Computed values

Within DFT (r2SCAN), the vacancy–phosphorus complex (VGe–PGe) in Ge (at the measured lattice, charge -3, atom: Ge with 5 Ge at 2.50 to 3.22 Å, 2.0 Å from the defect) is found to have a ground-state q_Bader(Ge) of 0.09 e and a Bader charge difference Δq of Ge (defective minus pristine crystal) of 0.09 e.